Simulation summary

| Compound | Space group | Case | Method | Reaction energy for release of solid selenium [eV per Se atom] | First-stage gravimetric selenium release capacity [%] |
|---|---|---|---|---|---|
| rubidium niobium selenide RbNb3Se3 | P2_1/m | species: Se | r2SCAN | 1.91 | 21.9 |